bare GaAs (110) substrate, surface As atom (bonded to 3 Ga, and to Hf of the adsorbate; 0.1 Å below the adsorbate-free surface's top heavy atom) beside intact adsorbed Hf(NMe2)4, adsorption density 0.74 nm⁻² by PBEsol ΔSCF on r2SCAN+rVV10 geometries (remark: its lab check passed, but had no case like this) => ΔBE(As 3d5/2) vs. the substrate peak -0.33 eV